DFT results

Task: estimate the ωB97X-D3(BJ) result for the post-reaction complex of the ligand exchange RuHCl₃ + SiH₄ → RuH₂Cl₂ + SiH₃Cl in the gas phase (spin singlet).
Answer: total Hirshfeld charge on the first reactant's atoms -0.28 e